We ran r²SCAN+rVV10 on a monoclinic Sr2Ru3O10(100)/tetragonal GeO2(110) junction and found that its shortest film–substrate distance is 2.60 angstrom and its interfacial dipole is -1.55 eV.
We ran r²SCAN+rVV10 on I-42d ZnGeP2(110) on P63/mmc BN(0001) and found that its separation work is 0.266 J m⁻², its shortest film–substrate distance is 3.31 angstrom and its interfacial dipole is 0.298 eV.
When a cubic LaN(100)/pyrochlore La2Sn2O7(100) junction is calculated with r²SCAN+rVV10, the shortest film–substrate distance is 2.04 angstrom.
We ran r²SCAN+rVV10 on NiAl(110) on TaN(110) (rock salt structure) and found that its interlayer distance at the interface is 2.12 angstrom.
When Mo0.5W0.5S2 on BiTeI is calculated with HSE06 with r²SCAN's spin-orbit shift, the calculated band gap Eg of BiTeI is 1.17 eV and the calculated band gap Eg of Mo0.5W0.5S2 is 2.05 eV.
When the interface of BaSnO3 with LaSc0.25Y0.75O3, strained to LaSc0.25Y0.75O3 (001) is calculated with a dielectric-dependent hybrid + spin-orbit coupling (remark: this method failed a lab check: barrier for electrons), the electron barrier from BaSnO3 into LaSc0.25Y0.75O3 is 4.26 eV.
We ran r²SCAN+rVV10 with HSE06 band edges on P63/mmc CrSb(10-11) on P42/m PdS(001) (remark: this method failed a lab check: a barrier's change between two metals on one substrate) and found that its electron injection barrier is -0.137 eV and its hole injection barrier is 1.02 eV.
We ran HSE06 + spin-orbit coupling on AlN/In0.125Al0.875N on In0.125Al0.875N(0001) (remark: this method failed a lab check: barrier for holes) and found that its hole barrier from AlN into In0.125Al0.875N is -0.0674 eV.
When a tetragonal PbTiO3(100)/rhombohedral Al4C3(0001) junction is calculated with r²SCAN+rVV10, the separation work is 1.82 J m⁻², the shortest film–substrate distance is 1.88 angstrom and the interfacial dipole is -0.128 eV.
When the interface of β-AlGaO3 with β-Al0.75In0.25GaO3, strained to β-AlGaO3 (010) is calculated with a dielectric-dependent hybrid + spin-orbit coupling, the electron barrier from β-AlGaO3 into β-Al0.75In0.25GaO3 is -0.654 eV, the calculated band gap Eg of β-AlGaO3 is 6.41 eV and the calculated band gap Eg of β-Al0.75In0.25GaO3 is 5.66 eV.
When monolayer arsenene on RuAl(110) is calculated with r²SCAN+rVV10 (remark: the sheet didn't stay whole), the unrelaxed work of adhesion is 2.05 J m⁻², the equilibrium interlayer distance deq is 2.36 angstrom, the WF of the contact is 4.84 eV and the change in vacuum level upon adsorption of the 2D material is -0.272 eV.
We ran r²SCAN+rVV10 with HSE06 band edges on rhombohedral Bi2Se3(0001) on top of orthorhombic HfGeTe4(010) and found that its hole barrier from Bi2Se3 into HfGeTe4 is -0.987 eV and its electron barrier from HfGeTe4 into Bi2Se3 is -1.42 eV.
When the β-YF3-structured YF3(010)–Cd(0001) interface is calculated with r²SCAN+rVV10 with HSE06 band edges, the electron injection barrier is 3.34 eV.
We ran DFT-r2SCAN on LiPd4Zn8 (I4/mmm, tetragonal) and found that its magnetization M is 0.00 Bohr magnetons per atom.
When a face-centered cubic Pt(100)/tetragonal BaHfN2(001) junction is calculated with r²SCAN+rVV10 (remark: this method failed a lab check: work of separation), the separation work is 2.16 J m⁻².
We ran r²SCAN+rVV10 with HSE06 band edges on the rutile-structured SnO2(110)–Pt(001) interface and found that its electron injection barrier is 0.231 eV.
When a CaF2-type NiSi2(110)/tetragonal CdGeAs2(100) junction is calculated with r²SCAN+rVV10 (remark: this method failed a lab check: work of separation), the separation work is 1.40 J m⁻².
When BaO3Ta (Pm-3m, cubic) is calculated with DFT-r2SCAN (remark: the crystal is unstable), the driving force (−ΔE) for reaction with solid copper is 0.77 eV per Cu atom.
We ran r²SCAN+rVV10 with HSE06 band edges on CsCl-type PrMg(111)/trigonal SrMg2Bi2(0001) (remark: this method failed a lab check: a barrier's change between two metals on one substrate; 4f levels left out) and found that its electron injection barrier is 0.311 eV.
We ran r²SCAN+rVV10 on a low-BaSi2O5(100)/cubic Si(100) junction, lattice match 2 and found that its separation work is 0.703 J m⁻², its shortest film–substrate distance is 1.72 angstrom and its interfacial dipole is -3.77 eV.
When a perovskite Ti3AlN(100)/cubic GeTe(100) junction is calculated with r²SCAN+rVV10, the shortest film–substrate distance is 2.83 angstrom and the interfacial dipole is -0.314 eV.
We ran DFT-r2SCAN on the Cu(Cr) alloy at 450 K and found that its segregation free energy at grain boundaries (ΔF_seg) is -0.315 eV, its GB segregation energy at the energetically preferred site is -0.399 eV and its volume change per dissolved impurity atom is 3.88 Å^3.
We ran r²SCAN+rVV10 with HSE06 band edges on rhombohedral NaYS2(0001) on top of cubic GaAs(111)A, lattice match 3 and found that its hole barrier from NaYS2 into GaAs is -2.08 eV and its electron barrier from GaAs into NaYS2 is -0.202 eV.
When a fcc Cu(110)/monoclinic ZrS3(001) junction is calculated with r²SCAN+rVV10 (remark: this method failed a lab check: work of separation), the separation work is 1.57 J m⁻².